Simulation summary

* Hf2 N7 Ti3 W2 in R3m: r2SCAN density of states N(E) averaged over approximately E_F ± 0.4 eV 0.428 states/eV per atom
* LiYPo2 in R-3m: PBEsol lowest zone-center optical phonon frequency (negative if imaginary) 69.68 cm-1
* Bi1 F1 O1 in R-3m, P = 3 GPa: HSE06 unit-cell parameter a 3.950 Å, unit-cell parameter c 20.01 Å, volumetric mass density 8.991 g/cm^3, ⟨d_NN⟩ 2.305 Å, distance from oxygen to the closest atom in its first coordination shell 2.216 Å, maximum distance from O to its first-shell neighbors 2.380 Å; vs lab value: Bi1 F1 O1 (E0_1 type, P4/nmm) at ambient pressure: density 9.1 g/cm³
* Cu3Co4Ru in Cm: r2SCAN enthalpy of formation 0.18 eV atom⁻¹
* YTaO4 in Cmc21, +3% uniaxial strain along [001], other dimensions held: HSE06+BSE binding energy E_b of the lowest-energy direct exciton 0.509 eV, lowest optically allowed excitonic transition energy 4.792 eV, refractive index at 589 nm including excitonic effects 2.199
* Nb2 Ti1 in Cmcm, -2% (100) biaxial strain: r2SCAN density of states N(E) averaged over approximately E_F ± 0.2 eV 1.355 states/eV per atom, strain energy 8.653 meV atom⁻¹, half-trace of the in-plane stress tensor (compression negative) -3.997 GPa
* Pt3Pd7 in Amm2: PET-OMat-S (machine-learned potential) lowest zone-center optical phonon frequency (negative if imaginary) 68.46 cm-1
* O2 Rb1 Sm1 in R-3m: HSE06 calculated energy band gap 0.00 eV
* Cu2 Ga3 Ti3 in P-62m: r2SCAN calculated energy band gap 0.00 eV
* cubic perovskite BaFeO3, +1.2% [001] uniaxial strain: TPSS density of states N(E) averaged over approximately E_F ± 0.2 eV 0.232 states/eV per atom, spin polarisation of the electronic states near the Fermi level -14.85 %, max. atomic spin moment m_s 2.944 μ_B
* Al1 Cu1 Pt2 in Cmmm: TM V/N 13.6 Å³/atom
* Cr6 Fe7 in R-3m, +2% (0001) biaxial strain: PBEsol (remark: doubtful) unit-cell parameter a 4.585 Å, unit-cell parameter c 23.68 Å, volumetric mass density 8.125 g/cm^3, ⟨d_NN⟩ 2.308 Å, distance from iron to the closest atom in its first coordination shell 2.256 Å, maximum distance from Fe to its first-shell neighbors 2.722 Å
* C12H4F4I2O2 in P-1: LDA calculated energy band gap 0.85 eV
* Al1 Cd1 N1 O1 in Pmc21: LDA electron effective mass 0.22 m_e
* Ti2ZnN MAX phase: optB88-vdW enthalpy of formation -1.26 eV atom⁻¹
* La4 Rh1 Zn3 in Pmm2: vdW-DF-cx density of states N(E) averaged over approximately E_F ± 0.2 eV 0.951 states/eV per atom
* Co5 Pd2 in C2/m: N12 density of states N(E) averaged over approximately E_F ± 0.2 eV 1.029 states/eV per atom, spin polarisation of the electronic states near the Fermi level -74.16 %, max. atomic spin moment m_s 1.692 μ_B
* Cu1 Pd1 Ta4 in P4/mmm: r2SCAN V/N 16.4 Å³/atom
* Mn2FeAl3 in P4/mmm: LDA (remark: doubtful: it includes the strain energy of another functional's geometry) enthalpy of formation -0.25 eV atom⁻¹
* Li2 O3 Ta1 in Immm: r2SCAN density of states N(E) averaged over approximately E_F ± 0.2 eV 0.179 states/eV per atom
* Bi1 Fe1 In2 O6 in R3: PBEsol+U (remark: not the ground state) magnetic moment per atom 0.50 μB per atom
* Hg3 Mg1 S4 in P-43m: HSE06 calculated smallest direct gap 1.330 eV, directional harmonic mean hole mass ⟨1/m_h*⟩⁻¹ 0.316 m_e, Hill shear modulus 18.42 GPa, VRH Young's modulus 50.06 GPa, elastic modulus C11 72.89 GPa, elastic modulus C12 52.43 GPa
* Se1 Te5 Ti2 Zr1 in P3m1, fixed Hf2ZrSeTe5 cell: r²SCAN+D3(BJ) density of states N(E) averaged over approximately E_F ± 0.2 eV 0.371 states/eV per atom
* Rb2 S4 Se1 Te1 in P1, +2.4% [001] uniaxial strain: r2SCAN (remark: doubtful) directional harmonic mean hole mass ⟨1/m_h*⟩⁻¹ 1.299 m_e